{"formula": "the reaction CHCHC* → CHC* + CH* on Ru/Si-terminated CsCl-type RuSi(110)", "xc": "r2SCAN+rVV10//rev-vdW-DF2", "remark": "not checked against measurements", "ΔE of reaction with adsorbates at infinite separation [eV]": 0.94}
{"formula": "buckled-dimer p(2×2) phase of the clean (100) face of germanium", "case": "reaction Ge2H6 → GeH2(GeH3)* + H*, slab cell with a surface area of 1.28 nm²", "xc": "HSE06-D3(BJ)//r2SCAN+rVV10", "remark": "not checked against measurements", "reaction energy to the adsorbed products, relative to the separated reactants [eV]": -1.82}
{"formula": "CC(C)O* → CCO* + C* on Mo(110)", "xc": "RPBE//rev-vdW-DF2", "remark": "not checked against measurements", "ΔE of reaction with adsorbates at infinite separation [eV]": -0.75}
{"formula": "bare Cu(111)", "case": "reaction [C4H9S]* + CoCp2 → C5H5* + [C4H9S]Co(C5H5) (CoCp2 = bis(cyclopentadienyl)cobalt) at a full inhibitor layer of butanethiol (bound by BuSH → C4H9S* + ½ H2; 6.1 per nm²), less one molecule per cell,, 1.48 nm² cell", "xc": "r2SCAN+rVV10", "remark": "not checked against measurements; the separated products may be too high", "reaction energy between isolated reactants and isolated products [eV]": 2.13}
{"formula": "reaction Ti(CH3)2Cp2* → Ti(CH3)Cp2* + CH3* on Si-terminated C54-TiSi2(111)", "xc": "rev-vdW-DF2", "remark": "this method puts whole depositions too far uphill", "ΔE of reaction with adsorbates at infinite separation [eV]": -0.83}
{"formula": "formation of adsorbed 1,3-cyclohexadiene and O* from cyclo[CH(O)CH2CH2CHCHCH]* on Rh(111)", "case": "chd: 1,3-cyclohexadiene", "xc": "r2SCAN+rVV10//rev-vdW-DF2", "remark": "not checked against measurements; the slab's lower magnetic state isn't used", "ΔE of reaction with adsorbates at infinite separation [eV]": -0.51}
{"formula": "methylated amorphous SiO2 (a model of SiOCH), with 2.8 Si-CH3 and 1.4 OH per nm²", "case": "reaction OH* + APTES → C9H22NO3Si* + H2O (APTES = (3-aminopropyl)triethoxysilane), 1.45 nm² cell", "xc": "rev-vdW-DF2//r2SCAN+rVV10", "remark": "not checked against measurements; one patch of a glass that a learned potential made; the slab may have a lower form", "reaction energy to the adsorbed products, relative to the separated reactants [eV]": -0.50, "reaction energy between isolated reactants and isolated products [eV]": -0.12, "desorption energy of the gaseous by-product [eV]": 0.38}
{"formula": "elementary step HCO* + * → CH* + O* on Ir(211)", "xc": "rev-vdW-DF2", "remark": "not checked against measurements", "ΔE of reaction with adsorbates at infinite separation [eV]": -0.40}
{"formula": "hydroxylated m-ZrO2(-111) with 4.5 × 10¹⁴ bridging OH/cm²", "case": "reaction [C4H10O3P]H* + HfCl4 → [C4H10O3P]HfCl3* + HCl at a full inhibitor layer of butylphosphonic acid (bound by BuPO3H2 + OH* → PC4H10O3* + H2O; 4.5 per nm²), less one molecule per cell,, slab cell with a surface area of 1.33 nm²", "xc": "optB88-vdW//r2SCAN+rVV10", "remark": "not checked against measurements; a chelated product may be lower; the reference layer relaxed to a lower form", "reaction energy between isolated reactants and isolated products [eV]": -1.00}
{"formula": "CH3CH(CH3)NC(CH3)N* → CH3C(CH3)NC(CH3)N* + H* on Al/Ni-terminated NiAl(110)", "xc": "RPBE//rev-vdW-DF2", "remark": "not checked against measurements", "ΔE of reaction with adsorbates at infinite separation [eV]": 0.81}
{"formula": "clean NiO(100)", "case": "etch step Cl2(g) → 2 Cl (each on 1 Ni) (Cl2 breaking its Cl-Cl bond), A = 1.38 nm² per surface cell", "xc": "r2SCAN+rVV10", "remark": "not checked against measurements; no Hubbard U", "ΔE from the separated reactants to the product [eV]": -1.74}
{"formula": "the reaction CCN* → CN* + C* on Si-terminated NiSi2(111)", "xc": "RPBE//rev-vdW-DF2", "remark": "not checked against measurements", "ΔE of reaction with adsorbates at infinite separation [eV]": 0.86}
{"formula": "conversion of star-type C4* to CCC* by loss of C* on the silicon-terminated (111) face of CoSi2", "case": "star-C4: three bare carbon atoms around a fourth", "xc": "rev-vdW-DF2", "remark": "not checked against measurements; the surface itself rearranges", "ΔE of reaction with adsorbates at infinite separation [eV]": 0.20}
{"formula": "*CH3C(CH2)OH → *CH3C(CH)OH + *H on RuAl(100) (Al-terminated)", "xc": "optB88-vdW//rev-vdW-DF2", "remark": "not checked against measurements", "ΔE of reaction with adsorbates at infinite separation [eV]": 0.33}
{"formula": "amorphous HfO2 with 6.7 OH per nm²", "case": "reaction [C4H9S]* + HfI4 → I* + [C4H9S]HfI3 at a full inhibitor layer of butanethiol (bound by BuSH + OH* → C4H9S* + H2O; 3.3 per nm²), 1.19 nm² cell", "xc": "r2SCAN+rVV10", "remark": "not checked against measurements; in the adsorbed product the ligand only bridges to the surface; one patch of a glass that a learned potential made", "reaction energy to the adsorbed products, relative to the separated reactants [eV]": -0.96}
{"formula": "fluorinated w-ZnO(10-10) (11.9 F/nm²)", "case": "ligand transfer F* + In(CH3)3 → CH3* + InF(CH3)2, which hands CH3 to a top Zn atom (originally bonded to 4 F and 1 O), A = 1.34 nm² per surface cell", "xc": "ωB97M-V//r2SCAN+rVV10", "remark": "not checked against measurements; the surface is metastable, as it has a lower form", "reaction energy ΔE = E(separated products) − E(separated reactants), lowest-energy surface structure found [eV]": 0.20}